Task: estimate the SG4 result for Ag2SnSi3As6 [P1, #1] (remark: doubtful: it includes the strain energy of another functional's geometry).
Answer: energy relative to the composition-weighted average of AgSn2As3 and AgSi2As3 in their Cc forms 8.748 meV/atom